First-principles data

Crystal, Space group, Method, Single-crystal elastic constant C13 [GPa], Single-crystal elastic constant C33 [GPa], Single-crystal elastic constant C44 [GPa], Polycrystalline Poisson's ratio ν (Hill average), Polycrystalline P-wave velocity [km/s], Polycrystalline shear wave velocity [km/s]
Ba3Lu4O9, R32, PBEsol, 59.86, 228.3, 43.84, 0.293, 4.832, 2.612